Simulation summary

At the SevenNet-0 (machine-learned potential) level, PbTe3 in P4/mmm shows a formation energy of -0.18 eV/atom.
At the PET-MAD-S 1.6 (machine-learned potential) level, Ta₅W₄ in P3̄m1 (remark: without LO-TO splitting) shows a highest Γ-point phonon frequency of 161 cm⁻¹.
According to HISS, NbV₂Si in Ama2 has a theoretical energy gap of 0.00 eV.
At the PBEsol level, Be₂Zn₃S₄Se in I4̄m2 shows a lowest Γ-point phonon frequency excluding acoustic modes (imaginary reported as negative) of 71.98 cm⁻¹, an average high-frequency dielectric constant of 5.967, an average κL at 300 K of 24.18 W/mK, a lattice thermal conductivity perpendicular to the c axis at 300 K of 27.84 W/mK, an orientation-averaged phonon thermal conductivity at 300 K for isotopically pure material of 26.49 W/mK and an isotropically averaged refractive index n(λ → ∞) of 2.443.